Simulation summary

crystal  space group  system  functional  remark  ΔE relative to the P2/m configuration [meV per atom]
orthorhombic Au$_{4}$SnGeSb$_{2}$  Cmmm, #65  -  vdW-DF-C09  doubtful: it includes the strain energy of another functional's geometry  -0.150
orthorhombic Y$_{4}$SiPTeSe  Imma, #74  C2/m ordering, 50% unlike pairs  HSE06  doubtful: it includes the strain energy of another functional's geometry  2.120
monoclinic CoPtSe$_{4}$  C2/m, #12  -  HSEsol  doubtful: it includes the strain energy of another functional's geometry  0.919
triclinic Cs$_{2}$CdPbO$_{4}$  P$\bar{1}$, #2  -  PBEsol  -  -6.195
monoclinic HfZrB  C2/m, #12  -  PET-OMAD-S (machine-learned potential)  -  2.912
monoclinic LaScPd$_{2}$InGa  Cm, #8  -  PBEsol  -  7.475
orthorhombic CaPbSn$_{2}$Te$_{4}$  Cmmm, #65  -  HSE06  -  -9.016
orthorhombic La$_{4}$Ge$_{2}$SSe  Imma, #74  Imma ordering, 62% unlike pairs  r²SCAN  -  -7.193